compound	space group	method	remark	calculated smallest valence-to-conduction band gap at the same k-point [eV]
MgHg2Zn3Se6	P3m1	LDA	doubtful: the gap is so narrow that the bands may be crossed or inverted	0.139